DFT results

We ran r²SCAN on CrPdNi4 intermetallic (F-43m) (on the lattice of WPdNi4) and found that its lowest optical phonon at the zone centre (negative if imaginary) is 36.62 cm⁻¹.